orthorhombic Mg5Zn2In in Fmmm, indium-site gold (Au_In), on 1 of 4 sublattice sites
functional: HSE06
substitutional energy: -1.23 eV

hexagonal HfZr5N6 in P-6m2, zirconium-site scandium (Sc_Zr) (site 1 of 3), on 1 of 20 sublattice sites
functional: PBEsol
remark: doubtful
substitutional energy: -0.07 eV

triclinic In6As5Sb in P-1, arsenic-site selenium (Se_As) (site 2 of 3), on 1 of 10 sublattice sites
functional: AM05
remark: doubtful: it includes the strain energy of another functional's geometry
substitutional energy: -0.91 eV

rhombohedral Y8As4P3S in R-3m, phosphorus-site selenium (Se_P), on 1 of 6 sublattice sites
functional: HSE06
substitutional energy: -0.62 eV

monoclinic Ag4Al5 in C2/m, silver-site lead (Pb_Ag) (next to 5 Ag and 7 Al), on 1 of 12 sublattice sites
functional: PET-OMat-S (machine-learned potential)
substitutional energy: 1.20 eV

wurtz-stannite Ag2CdGeS4, sulfur-site selenium (Se_S) (site 2 of 3), on 1 of 16 sublattice sites
functional: r2SCAN+D3(BJ)-ATM
remark: doubtful: it includes the strain energy of another functional's geometry
substitutional energy: 0.33 eV

orthorhombic ordered Si0.5Sn0.5 in Pmna, tin-site gallium (Ga_Sn), on 1 of 16 sublattice sites
functional: MS-B86bl
remark: doubtful: it includes the strain energy of another functional's geometry
substitutional energy: -0.43 eV

cubic Sc4Os7Ge6 in Im-3m, scandium-site titanium (Ti_Sc), on 1 of 8 sublattice sites
functional: MACE-MPA-0 (machine-learned potential)
substitutional energy: 0.38 eV

monoclinic Pb8S6SeTe in P2/m, lead-site lithium (Li_Pb) (site 3 of 4), on 1 of 16 sublattice sites
functional: N12
remark: doubtful: it includes the strain energy of another functional's geometry
substitutional energy: -0.30 eV

tetragonal CoSn2 in I4/mcm, tin-site niobium (Nb_Sn), on 1 of 16 sublattice sites
functional: TM
remark: doubtful: it includes the strain energy of another functional's geometry
substitutional energy: 0.46 eV

rhombohedral Y2Rh3Cu in R-3m, copper-site gold (Au_Cu), on 1 of 4 sublattice sites
functional: PBEsol
substitutional energy: -0.36 eV

1T-NbS2 in P-3m1, Sb substituting for Nb, 1 in 9
functional: PET-OMat-S (machine-learned potential)
remark: doubtful: it includes the strain energy of another functional's geometry
substitutional energy: 2.71 eV

tetragonal Ag3SiTe4 in I-42m, silicon-site aluminum (Al_Si), on 1 of 5 sublattice sites
functional: r2SCAN+SOC
remark: doubtful: it includes the strain energy of another functional's geometry
substitutional energy: -0.81 eV

orthorhombic TiPdSi in Pnma, palladium-site platinum (Pt_Pd), on 1 of 8 sublattice sites
functional: AM05
remark: doubtful: it includes the strain energy of another functional's geometry
substitutional energy: -0.51 eV

orthorhombic SrCu2O3 in Cmmm, oxygen-site selenium (Se_O) (6-fold site), on 1 of 18 sublattice sites
functional: PBEsol
substitutional energy: 3.73 eV

L12 Ag3In, silver-site germanium (Ge_Ag), on 1 of 24 sublattice sites
functional: r2SCAN-L
remark: doubtful
substitutional energy: 0.62 eV

Sc3C2Sb in P63/mmc, W substituting for Sc (3-fold site), 1 in 18
functional: r2SCAN-L
remark: doubtful: it includes the strain energy of another functional's geometry
substitutional energy: -0.31 eV

triclinic Ga5BAs6 in P1, arsenic-site silicon (Si_As) (site 5 of 6), on 1 of 24 sublattice sites
functional: r2SCAN+SOC
remark: doubtful: it includes the strain energy of another functional's geometry
substitutional energy: 0.94 eV

triclinic Sn4Si4CGe7 in P1, silicon-site gallium (Ga_Si) (site 4 of 4), on 1 of 8 sublattice sites
functional: PBEsol
substitutional energy: -0.04 eV

trigonal Ti10Ga6N in P-31m, titanium-site bismuth (Bi_Ti) (site 2 of 3), on 1 of 20 sublattice sites
functional: MACE-MPA-0 (machine-learned potential)
substitutional energy: 2.39 eV

InSb-IV in Cmcm, indium-site tungsten (W_In) (site 1 of 2), on 1 of 12 sublattice sites
functional: MS-PBEl
remark: doubtful: it includes the strain energy of another functional's geometry
substitutional energy: 2.30 eV

tetragonal SrCa2Cu2 in P4/mbm, strontium-site hafnium (Hf_Sr), on 1 of 6 sublattice sites
functional: r2SCAN
substitutional energy: 0.81 eV

tetragonal ZrOTe in P4/nmm, tellurium-site iodine (I_Te), on 1 of 8 sublattice sites
functional: r2SCAN+D3(BJ)
substitutional energy: 0.09 eV

rhombohedral PtNi3GeSi3 in R3, platinum-site cobalt (Co_Pt), on 1 of 4 sublattice sites
functional: MACE-MPA-0 (machine-learned potential)
substitutional energy: -0.31 eV

monoclinic Pb4SSe2Te in P2/m, tellurium-site antimony (Sb_Te), on 1 of 4 sublattice sites
functional: r2SCAN
remark: doubtful
substitutional energy: 1.46 eV

tetragonal Ba2PdCuN in P4/mmm, nitrogen-site arsenic (As_N), on 1 of 6 sublattice sites
functional: r2SCAN+SOC
substitutional energy: 0.19 eV

TaVGe in P-62m, Sn substituting for V, 1 in 9
functional: r2SCAN
substitutional energy: 3.39 eV

monoclinic Pd2Cu3 in C2/m, palladium-site gold (Au_Pd), on 1 of 12 sublattice sites
functional: MS-B86bl
remark: doubtful: it includes the strain energy of another functional's geometry
substitutional energy: 0.02 eV

tetragonal Sr3SiO5 in P4/ncc, strontium-site calcium (Ca_Sr) (6-fold site), on 1 of 12 sublattice sites
functional: LDA
remark: doubtful: it includes the strain energy of another functional's geometry
substitutional energy: -0.22 eV

Ti2TaNbC4 in P4mm, Sc substituting for Ti (site 1 of 2), 1 in 8
functional: PET-MAD-S 1.6 (machine-learned potential)
substitutional energy: 0.55 eV

trigonal AgAlS2 in P3m1, aluminum-site platinum (Pt_Al), on 1 of 9 sublattice sites
functional: LDA
remark: doubtful: it includes the strain energy of another functional's geometry
substitutional energy: 2.56 eV

hexagonal Ta2Nb3CN4 in P-6m2, niobium-site zirconium (Zr_Nb) (site 2 of 2), on 1 of 12 sublattice sites
functional: PET-OMAD-S (machine-learned potential)
substitutional energy: -0.60 eV